* CuO4Pd3 (Pmna): r2SCAN+U shear modulus 41 GPa, Young's modulus 113 GPa
* Ba3S6Sc2 (R-3c): r2SCAN meta-GGA shear modulus 32 GPa, Young's modulus 81 GPa
* AsCdGaSe (R3m): r2SCAN+rVV10 shear modulus 28 GPa, Young's modulus 74 GPa
* TiSn3O8 (Pc): r2SCAN meta-GGA shear modulus 96 GPa, Young's modulus 248 GPa
* Hf2Pt6Ta (Cmcm): r2SCAN meta-GGA shear modulus 73 GPa, Young's modulus 197 GPa
* BeTe2Zn (P-4m2): r2SCAN meta-GGA shear modulus 32 GPa, Young's modulus 80 GPa
* EuFe4P12 (Im-3): r2SCAN meta-GGA shear modulus 132 GPa, Young's modulus 308 GPa
* NiHfGe2O7 (P1): r2SCAN meta-GGA shear modulus 59 GPa, Young's modulus 150 GPa
* Hg2La (P6/mmm): r2SCAN meta-GGA shear modulus 24 GPa, Young's modulus 64 GPa
* Ag2BGaTe4 (I-4): r2SCAN meta-GGA shear modulus 21 GPa, Young's modulus 55 GPa
* WSiO5 (Cc): r2SCAN+U shear modulus 51 GPa, Young's modulus 113 GPa
* HfSiTi (P-62m): r2SCAN meta-GGA shear modulus 97 GPa, Young's modulus 240 GPa
* LiY3MgAs4 (R3m): r2SCAN+rVV10 shear modulus 52 GPa, Young's modulus 126 GPa
* MoNaO2 (P6_3/mmc): r2SCAN+U shear modulus 56 GPa, Young's modulus 143 GPa
* Be7GeN6 (C222): r2SCAN meta-GGA shear modulus 200 GPa, Young's modulus 460 GPa
* CrO12Sr4TiV2 (Cmmm): r2SCAN+U shear modulus 115 GPa, Young's modulus 285 GPa